DFT results

GaVO₄ (#63), in the unit cell of AlVO₄
functional: r2SCAN
calculated energy band gap: 3.52 eV

In2C3N6 (C2/m)
functional: optB86b-vdW
calculated energy band gap: 1.18 eV

Rb₂InBiI₆ (#225)
functional: GW (G₀W₀@r2SCAN)
calculated energy band gap: 1.12 eV

C₅H₈Te₃ (#15)
functional: DD-r2SCANH
calculated energy band gap: 2.17 eV